Crystal & System & Functional & Remark & Thermochemical threshold energy at 0 K [eV] \\
\hline
gas-phase dissociative electron attachment e⁻ + SnEt3Cl → SnEt3⁻ + Cl & - & PBE0-D3(BJ)//ωB97X-D3(BJ) & not checked against measurements & 2.74 \\
the gas-phase dissociative electron attachment e⁻ + Ni(dmamp)2 → Ni(dmamp) + dmamp⁻ & dmamp: 1-dimethylamino-2-methyl-2-propoxo & PBE0-D3(BJ)//ωB97X-D3(BJ) & not checked against measurements & 2.52 \\
dissociative electron attachment to gas-phase CI producing C⁻ and I & - & CCSD(T)//ωB97X-D3(BJ) & not checked against measurements & 1.40 \\
reaction GeCl$_3$(NCO)(g) + e⁻ → GeCl$_3$⁺(g) + NCO⁻(g) + e⁻ & - & r²SCAN-D4//ωB97X-D3(BJ) & not checked against measurements & 8.93 \\